crystal & system & method & remark & segregation energy from the fifth atomic layer to the top atomic layer (a site that bears an adatom) (negative if favourable) [eV] \\
\hline
2×2-reconstructed GaN(0001) surface with N adatoms and H coverage & neutral Mg atom on Ga's site, periodic surface cell, 1.05 nm² & rev-vdW-DF2//r2SCAN+rVV10 & r2SCAN+rVV10 missed its lab check; the dopant has lost some of that site's bonds; the polar slab has an unscreened field & -0.39 \\